{"compound": "N in place of O at the 180° domain wall on (010) in polar orthorhombic (Pca21) ZrO2", "system": "with the tetragonal pattern kept and the polar layers in register, charge -1, defect at (0.25, 0.75, 0.25) of the non-polar parent's cell, 3-fold O site, one defect per 54 Å² of wall", "method": "r²SCAN+rVV10", "remark": "not checked against measurements; uncorrected for its images' field, which can attract the wall", "magnitude of the defect energy difference between the two domains [eV]": 0.001}